Simulation summary

formula  space group  method  excess of the least direct gap over the band gap by DD-r2SCANH [eV]
ilmenite-type TlSbO3  R-3  DD-r2SCANH with spin-orbit coupling  0.25
RbSrCaCl5  Ima2  DD-r2SCANH with spin-orbit coupling  0.02
MgH5S3O11F3  P1  DD-r2SCANH  0.05
NaTaWO6  R3  DD-r2SCANH with spin-orbit coupling  0.03
Cs2InGaBr6  Fm-3m  DD-r2SCANH with spin-orbit coupling  0.76
NeSrTa2O6  P4/mmm  DD-r2SCANH with spin-orbit coupling  0.52
CsGaO2  Fd-3m  DD-r2SCANH with spin-orbit coupling  0.00
KIO3  R3  DD-r2SCANH with spin-orbit coupling  0.00
Cs2PdAs2  Cmcm  DD-r2SCANH with spin-orbit coupling  0.35
BiB3O6  R3  DD-r2SCANH with spin-orbit coupling  0.25
ZnP2O6  Cc  DD-r2SCANH with spin-orbit coupling  0.01
NaH2PO4  Fdd2  DD-r2SCANH  0.00